CH2CHCH adsorbed on Rh(111) by rev-vdW-DF2 => smallest bond length between C of the adsorbate and Rh of the surface 2.03 Å, r_max(C–H), adsorbate-internal bonds 1.10 Å, d_max(C-C) within the adsorbate 1.46 Å